First-principles data

At the DD-PBE0 on HSE06 geometries level, silver in an interstitial position (Ag_i) in monoclinic hafnium oxide (space group No. 14) (charge +2, spin 1/2, about Ci symmetry, nucleus: O with 3 Hf at 2.02 to 2.13 Å, 4.68 Å from the atom with the most spin, mean of 2 alike) shows an isotropic hyperfine parameter a for ¹⁷O of -1.49 MHz, an anisotropic part b of the ¹⁷O hyperfine interaction (A∥ = a_iso + 2b) of -1.12 MHz, a ¹⁷O quadrupole coupling constant of -0.78 MHz and a net unpaired spin inside the atomic Voronoi polyhedron of 0.006 electrons.

At the DD-PBE0 on HSE06 geometries level, manganese substituting for aluminum (Mn_Al) in α-alumina (charge +1, spin 3/2, about C3 symmetry, nucleus: O with 1 Mn at 1.87 Å and 3 Al at 1.88 to 2.02 Å, 1.87 Å from the atom with the most spin, mean of 3 alike) shows an isotropic hyperfine parameter a for ¹⁷O of 0.36 MHz, an anisotropic part b of the ¹⁷O hyperfine interaction (A∥ = a_iso + 2b) of 3.81 MHz, a ¹⁷O quadrupole coupling constant of -4.20 MHz and a net unpaired spin inside the atomic Voronoi polyhedron of 0.013 electrons.

According to DD-PBE0 on HSE06 geometries, carbon substituting for oxygen paired with yttrium substituting for zirconium (C_O–Y_Zr) in baddeleyite (zirconia) (charge 0, spin 1/2, on the O site with 3 Zr at a mean 2.09 Å, about C1 symmetry, nucleus: O with 1 C at 1.44 Å and 3 Zr at 2.24 to 2.26 Å, 1.44 Å from the atom with the most spin) has an isotropic hyperfine parameter a for ¹⁷O of -8.77 MHz, an anisotropic part b of the ¹⁷O hyperfine interaction (A∥ = a_iso + 2b) of -12.2 MHz, a ¹⁷O quadrupole coupling constant of -7.15 MHz and a net unpaired spin inside the atomic Voronoi polyhedron of 0.075 electrons.